DFT results

ordered SnS0.5Se1.5, 2D form by DFT-LDA (remark: doubtful) -> valence band maximum below the vacuum level 6.4 eV